Simulation summary

formula & case & functional & remark & areal density of contacts from the film's Ti to the electrode's O [per nm²] & shortest length of contacts from the film's Ti to the electrode's O [Å] & mean length of contacts from the film's Ti to the electrode's O [Å] & areal density of contacts from the film's O to the electrode's Ru [per nm²] & shortest length of contacts from the film's O to the electrode's Ru [Å] & mean length of contacts from the film's O to the electrode's Ru [Å] \\
\hline
shorted ferroelectric capacitor whose RuO$_{2}$(110) electrodes meet the P4mm BaTiO$_{3}$(001) film with their O planes & 11 cation planes thick, ending in TiO2, rutile RuO2 strained to fit the film, abrupt single-domain model, polarity named as it started, at the interface that the polarization points away from & r2SCAN+rVV10 & not checked against measurements; the film didn't stay uniform, so its phase and any polarization are only the starting ones & 5.1 & 1.86 & 2.05 & 5.1 & 1.94 & 1.97 \\